Calculated properties

Compound  Space group  Case  Theory  Calculated Eg [eV]
Y8RuCu2  No. 12  (100) surface, 8.1 Å film  HISS  0.00
Au5CuBi4  -  (110) surface slab, about 12 Å thick  N12  0.00